When FeSi (space group F-43m) is calculated with DFT (PBEsol), the mean density of states in a window of roughly ±0.2 eV centred on EF is 1.527 states/eV per atom, the average Fermi velocity is 1.970 10⁵ m/s, the spin polarization near EF is -71.21 %, the largest single-site spin moment (m_max) is 1.109 μ_B and the total energy with respect to the P213 structure is 1398 meV per atom.